First-principles data

r²SCAN run on CaPbTe2 [P4/mmm] finished: me* = 0.15 mₑ
revTPSS run on trigonal NiAgB2Br8 [P-3m1] (remark: doubtful: it includes the strain energy of another functional's geometry) finished: heat of formation = -0.2 eV atom⁻¹
PET-OMat-S (machine-learned potential) run on trigonal Hf3Ta2AlC2 [P3m1] finished: volume per atom = 16 Å3/atom
rVV10 run on monoclinic C2H12Tl2N2 [P21/c] finished: heat of formation = 0.1 eV atom⁻¹
GGA-PBEsol run on tetragonal Fe7Si [I4/mmm] finished: c13 = 172.4 GPa, c33 = 307.1 GPa, c44 = 155.3 GPa, largest atomic spin magnetic moment = 2.246 Bohr magnetons, magneto-crystalline anisotropy energy per atom (positive values indicate an easy axis) = 0.051 meV per atom, MAE per unit volume (positive for easy-axis anisotropy) = 0.762 MJ/m³
WC run on Au2Cu [Cmmm] (remark: doubtful: it includes the strain energy of another functional's geometry) finished: heat of formation = 0.0 eV atom⁻¹
GGA-PBEsol run on YHfNO2 [I212121], at 10 GPa finished: me* = 0.53 mₑ
MS2 run on hexagonal Y3MnAl3Si2 [P-62m] finished: magnetic moment per atom = 0.3 μB per atom
r2SCAN+D3(BJ) run on monoclinic C2H6Hg [P21/c], at 1 GPa (remark: doubtful) finished: unit cell dimension b = 7.613 Å, cell parameter along the c axis = 6.968 Å
PET-OMat-S (machine-learned potential) run on tetragonal CaCuFeGe2 [I-4m2] (remark: not the ground state) finished: volume per atom = 18 Å3/atom
PET-MAD-S 1.6 (machine-learned potential) run on In5P4Sb [I-4m2], +0.75% uniaxial strain along [001] finished: volume per atom = 27 Å3/atom
PET-OMat-S (machine-learned potential) run on Ni2MnSb [P42/mmc] finished: Voigt–Reuss–Hill shear modulus = 30.09 GPa, VRH Young's modulus = 83.33 GPa, highest Γ-point phonon frequency of the simulation cell = 238.6 cm⁻¹, energy relative to the Fm-3m ordering = 133.0 meV per atom, Hill-averaged Poisson ratio = 0.385, vL (polycrystal) = 4.351 km/s
WC run on tetragonal PdAgSn4 [P4/mmm] finished: density of states N(E) averaged over approximately EF ± 0.2 eV = 0.384 states/eV per atom
HSE06 run on Mn2Fe3Al4 [P-3m1], at 8 GPa (remark: doubtful) finished: magnetic moment per atom = 1.1 μB per atom
GGA-PBEsol run on tetragonal ordered Cd0.2Zn0.8Se [I4/mmm] finished: heat of formation = -0.4 eV atom⁻¹
HISS run on trigonal KLiMnCl6 [P312] (remark: doubtful) finished: direction-averaged hole mass mh (harmonic mean) = 1.437 mₑ
MVS run on C40 VSi2, +2% uniaxial strain along [0001] finished: density of states N(E) averaged over approximately EF ± 0.2 eV = 0.533 states/eV per atom
GGA-PBEsol run on orthorhombic ordered Si0.5Ge0.2Sn0.3 [Imm2] finished: density of states N(E) averaged over approximately EF ± 0.2 eV = 0.049 states/eV per atom
r2SCAN+rVV10 run on rhombohedral InB4N2As3 [R3m], on the lattice of InB4N2P3 finished: ⟨dNN⟩ = 1.840 Å, mean radius of the first coordination shell around the arsenic site = 1.932 Å
B3PW91 run on triclinic TeSe3O [P1], +4.5% uniaxial strain along [010] finished: calculated band gap = 2.2 eV
GGA-PBEsol run on monoclinic CaBiSe2Br [C2/m], +1.5% biaxial strain in the (001) plane finished: me* = 0.26 mₑ
EAM (force field) run on orthorhombic Ag5Pd3Al [Imm2], +2.4% biaxial strain in the (010) plane, other dimensions held finished: energy relative to the unstrained structure = 14.50 meV per atom, mean in-plane stress (negative in compression) = 5.456 GPa
r2SCAN+D3(BJ) run on monoclinic C4H16Cl4FeN2 [P21/c], at 1 GPa finished: magnetic moment per atom = 0.1 μB per atom
GGA-PBEsol run on trigonal W2C [P-31m], +2% biaxial strain in the (11-20) plane finished: volume per atom = 13 Å3/atom
GGA-PBEsol run on Co3GeTe4 [I-42m], spins ferromagnetic finished: density of states N(E) averaged over approximately EF ± 0.4 eV = 1.006 states/eV per atom, spin polarisation near the Fermi level = -4.09 %, largest atomic spin magnetic moment = 0.959 Bohr magnetons
LDA run on monoclinic ZrCrSe4 [P2/m] (remark: doubtful: it includes the strain energy of another functional's geometry) finished: heat of formation = -0.8 eV atom⁻¹
PET-OMAD-S (machine-learned potential) run on CuTi2Sb3 [P-4m2], on the lattice of CuTa2Sb3 finished: Voigt–Reuss–Hill shear modulus = 41.09 GPa, VRH Young's modulus = 107.7 GPa, c11 = 126.1 GPa, c12 = 93.63 GPa, c13 = 69.11 GPa, c33 = 137.1 GPa
GGA-PBEsol run on tetragonal Ti4FeZn [P4/mmm] finished: density of states N(E) averaged over approximately EF ± 0.2 eV = 0.683 states/eV per atom
HSE06 run on cubic TaNiCo4 [F-43m] finished: calculated band gap = 0.0 eV
r²SCAN run on In3NP2 [P3m1] finished: ρ = 5.246 g/cc, ⟨dNN⟩ = 2.362 Å, a-axis lattice constant = 3.965 Å, cell parameter along the c axis = 9.776 Å
GGA-PBEsol run on rhombohedral MnNi2Al4 [R-3m] finished: ρ = 5.054 g/cc, ⟨dNN⟩ = 2.433 Å, a-axis lattice constant = 4.043 Å, cell parameter along the c axis = 19.51 Å, average of the 11 shortest interatomic distances from the Ni site = 2.559 Å
r²SCAN run on Nb5Cr [Cmmm] finished: density of states N(E) averaged over approximately EF ± 0.2 eV = 1.205 states/eV per atom